Calculated properties

formula & space group & case & theory & result \\
\hline
Ag2HgSnSTe3 & Cm & P = 4 GPa & PBEsol & longest distance from S to its first shell of neighbours 2.732 Å; change in volume -9.527 % \\
Ag2HfWO6 & R-3 & keeping the Na2HfWO6 lattice & r2SCAN & lowest optical phonon at the zone centre (negative if imaginary) 77.29 cm⁻¹; mean electronic relative permittivity 6.205; long-wavelength refractive index (mean over directions) 2.491; birefringence (extraordinary less ordinary index) -0.028 \\